r2SCAN molecular dynamics run on m-ZrO2(-111) fluorinated to 18.0 F atoms/nm², recoil ejection of F from the surface, outward normal impulse on the fluorine atom, bound to the surface via 2 zirconium neighbors and recessed 0.86 Å from the highest atom, recoil energy 8.146 eV, one trajectory in a 1.33 nm² cell at 0 K finished: pull-back force on F at 6.07 fs = 3.61 eV/Å, pull-back force on F at 12.95 fs = 3.44 eV/Å, pull-back force on F at 19.68 fs = 2.70 eV/Å, pull-back force on F at 29.31 fs = 1.81 eV/Å, pull-back force on F at 40.81 fs = 0.94 eV/Å, pull-back force on F at 53.88 fs = 0.41 eV/Å